Calculated properties

V3S2 [I4/mmm], sheet, 2 layers
functional: r2SCAN+rVV10
E_vac − EF: 4.41 eV

AgGdSi [#189]
functional: PBEsol
net spin moment: 2.34 μB/atom

Zn3Hg2Se3Te2 [#160]
functional: r2SCAN+rVV10
remark: doubtful: it includes the strain energy of another functional's geometry
formation enthalpy: -0.44 eV/atom

MoZrSi [#62], (1 0 0) face, 6.9 Å thick
functional: PBEsol
D(E) averaged from about 0.2 eV below to about 0.2 eV above EF: 0.848 states/eV per atom